ZrTaOs2 (Pm-3m) / DFT-r2SCAN / calculated band gap 0.00 eV
NH4CrCl3 (Cc) / r²SCAN+rVV10 / formation energy -0.96 eV per atom